Cr4InAgS8 (F-43m)
functional: DFT-r2SCAN
density: 4.24 g/cm³
formation energy ΔE_cp relative to the most competing phases: -41 meV per atom
E_coh: 4.01 eV per atom

InVO4 (Cmcm)
functional: DFT-r2SCAN
density: 4.69 g/cm³
formation energy ΔE_cp relative to the most competing phases: -44 meV per atom
E_coh: 5.35 eV per atom
observed: InVO4 (phase not stated): density 4.61 g/cm³ (crystalline phase)

Tm2S3 (Pnma)
functional: r2SCANh
remark: 4f moments left out
net spin moment: 0.00 μ_B/atom

AlAuPdHf (F-43m), no spin
functional: DFT-r2SCAN
density: 12.43 g/cm³
E_coh: 5.05 eV per atom
electronic DOS g(E_F): 0.405 per eV per atom

RuTiS3 (Pna2_1)
functional: r2SCAN+rVV10
formation energy: -1.07 eV per atom

SrSbS2F (Pnma)
functional: HSE06+D3
formation energy: -1.94 eV per atom

RuGa2O5 (P2/m)
functional: DFT-r2SCAN
calculated direct band gap: 0.19 eV

HfNi3O5 (P2_1/c)
functional: r2SCAN+U
highest magnetic moment on any atom: 1.68 μ_B
energy advantage of parallel spin alignment over the best alternative arrangement: -73 meV per magnetic atom

RuCu2O5 (Imma)
functional: DFT-r2SCAN
volume per atom: 12.6 Å3/atom

PtNi10Co12B6 (Fm-3m)
functional: DFT-r2SCAN
volume per atom: 9.8 Å3/atom

Y3Cu4 (Cmcm)
functional: DFT-r2SCAN
formation energy: -0.20 eV per atom

MoMnC (P4/mmm)
functional: DFT-r2SCAN
formation energy: 0.02 eV per atom

Mo5Y (P6/mmm)
functional: DFT-r2SCAN
volume per atom: 18.8 Å3/atom

Mn3RuSi (R3m)
functional: DFT-r2SCAN
volume expansion upon N insertion: 27.9 %
mean binding energy of nitrogen atoms in the host's interstices: 0.45 eV
incorporated N content x (atoms/f.u.): 2
energy above competing phases after full N insertion: 342 meV per atom

Mg2B6O12ClF2N (P3), no spin
functional: r2SCAN+U+rVV10
formation energy: -2.38 eV per atom

GeSb4Se4 (R-3m)
functional: r2SCAN+rVV10
net spin moment: 0.00 μ_B/atom